* BaPb2O3 (C2/c): DFT (LDA) (remark: doubtful: it includes the strain energy of another functional's geometry) formation enthalpy -1.82 eV atom⁻¹